First-principles data

compound	symmetry	theory	result
BaCa2Pd	Cmcm, orthorhombic	DFT (r2SCAN)	interband part of Im ε(ω) at a photon energy of 3 eV 4.5; interband part of Im ε(ω) at a photon energy of 5 eV 2.7
Sc2ZnGe2	P4/mbm, tetragonal	DFT (r2SCAN)	interband part of Im ε(ω) at a photon energy of 0.5 eV 35; interband part of Im ε(ω) at a photon energy of 0.75 eV 29; interband part of Im ε(ω) at a photon energy of 1 eV 27; interband part of Im ε(ω) at a photon energy of 1.25 eV 21; interband part of Im ε(ω) at a photon energy of 1.5 eV 18; interband part of Im ε(ω) at a photon energy of 2 eV 18